1. SrGa$_{5}$ [#191]: MACE-MPA-0 (machine-learned potential) bulk modulus 39 GPa
2. Zn$_{2}$Ge$_{2}$PAs$_{3}$ [#5]: GGA-PBEsol bulk modulus 72 GPa
3. Hf$_{2}$Pd$_{2}$LiAg [#38]: HSE06 hybrid DFT bulk modulus 122 GPa
4. CdHg$_{4}$S$_{4}$Se [#160]: Stillinger-Weber (force field) bulk modulus 65 GPa
5. Ta$_{2}$O$_{5}$ [#12]: GGA-PBEsol bulk modulus 67 GPa
6. CdAgPt$_{2}$In$_{2}$ [#115]: PET-OMAD-S (machine-learned potential) bulk modulus 102 GPa
7. TiZnIr$_{2}$ [#123]: GGA-PBEsol bulk modulus 251 GPa
8. Ti$_{3}$Cu$_{2}$ [#139]: EAM (force field) bulk modulus 107 GPa
9. Zr$_{2}$CO [#166]: GGA-PBEsol bulk modulus 216 GPa
10. Hf$_{4}$AgCu [#123]: SevenNet-0 (machine-learned potential) bulk modulus 121 GPa
11. Bi$_{2}$AuK$_{4}$Rb [R$\bar{3}$m, no. 166]: GGA-PBEsol bulk modulus 15 GPa
12. Mg5S4Se [I4/mmm]: GGA-PBEsol bulk modulus 76 GPa
13. TiNb2Mo2N5 [P3m1]: PET-OMAD-S (machine-learned potential) bulk modulus 303 GPa
14. Rh$_{3}$Ga [#194]: HSE06 hybrid DFT bulk modulus 244 GPa
15. Cs$_{2}$KInI$_{4}$ [#10]: GGA-PBEsol bulk modulus 12 GPa
16. Ba$_{2}$IrAgC [#123]: MACE-MPA-0 (machine-learned potential) bulk modulus 51 GPa